CaRh6Ge3Sb in P-6m2, In substituting for Ge, 1 in 9 | HSE06 hybrid DFT | energy of substitution 1.14 eV
6R-tantalum diselenide, chromium replacing tantalum (site 1 of 2), 1/8 substitution | optB88-vdW (remark: doubtful: it includes the strain energy of another functional's geometry) | energy of substitution 0.81 eV
Mg2NbIn in P4/mmm, cadmium replacing indium, 1/8 substitution | DFT-LDA (remark: doubtful: it includes the strain energy of another functional's geometry) | energy of substitution 0.32 eV
cadmium germanium phosphide chalcopyrite, cobalt replacing germanium, 1/8 substitution | r2SCAN+rVV10 | energy of substitution 1.20 eV
Nb6VPd in I4/mmm, platinum replacing palladium, 1/4 substitution | HSE06 hybrid DFT (remark: doubtful: it includes the strain energy of another functional's geometry) | energy of substitution -1.13 eV
Y3Co3In in Cmcm, Cd substituting for In, 1 in 6 | PET-OMat-S (machine-learned potential) | energy of substitution 0.44 eV
ScZr3O in R-3m, hafnium replacing zirconium, 1/21 substitution | DFT (PBEsol) | energy of substitution 0.17 eV
distrontium cuprate in Immm, lead replacing strontium, 1/10 substitution | r2SCAN meta-GGA (remark: doubtful: it includes the strain energy of another functional's geometry) | energy of substitution 4.03 eV
SrPd3P in C2/m, Au substituting for Pd (12-fold site), 1 in 18 | DFT (PBEsol) | energy of substitution 0.42 eV
Ti6PdIn in Pm-3, Co substituting for Pd, 1 in 4 | DFT (PBEsol) | energy of substitution 1.04 eV
Hf4Zr3C3N4 in Cm, phosphorus replacing carbon (site 2 of 3), 1/9 substitution | SevenNet-l3i5 (machine-learned potential) | energy of substitution 0.27 eV
IrGe4 in P3121, Sc substituting for Ir, 1 in 6 | r2SCAN meta-GGA | energy of substitution 1.94 eV
SrAg8Ga4 in P-1, indium replacing silver (10-fold site), 1/16 substitution | r2SCAN meta-GGA | energy of substitution 0.23 eV
Nb3Si2 in P4/mbm, bismuth replacing silicon, 1/12 substitution | HSE06 hybrid DFT | energy of substitution 3.94 eV
Nb3Ni5Sb5 in C2, molybdenum replacing niobium (site 1 of 2), 1/6 substitution | DFT-LDA (remark: doubtful: it includes the strain energy of another functional's geometry) | energy of substitution 1.43 eV
B13C2 in R-3m, oxygen replacing boron (next to 5 B and 1 C), 1/52 substitution | DFT (PBEsol) | energy of substitution 0.05 eV
L12 Au3Cu, vanadium replacing gold, 1/24 substitution | MACE-MPA-0 (machine-learned potential) | energy of substitution 0.40 eV
CuZrP2 in P4/nmm, cobalt replacing copper, 1/8 substitution | DFT (PBEsol) | energy of substitution -0.73 eV
Rh3Sn4 in R-3m, Co substituting for Rh (next to 2 Rh and 6 Sn), 1 in 12 | MACE-MPA-0 (machine-learned potential) | energy of substitution 1.02 eV
AgCuAl2Te4 in I-4, sulfur replacing tellurium, 1/16 substitution | HSE06 hybrid DFT | energy of substitution -0.54 eV
Co2AlGe in P4/mmm, indium replacing germanium, 1/8 substitution | DFT-LDA (remark: doubtful: it includes the strain energy of another functional's geometry) | energy of substitution 1.13 eV
Fe2CoGe in F-43m, Ru substituting for Ge, 1 in 8 | DFT (PBEsol) | energy of substitution 1.56 eV
ScAlN2 in Pm, silicon replacing aluminum (site 3 of 4), 1/8 substitution | HSE06 hybrid DFT | energy of substitution 1.73 eV
tantalum disilicide in P3_212, sodium replacing tantalum, 1/9 substitution | r2SCAN meta-GGA | energy of substitution 3.97 eV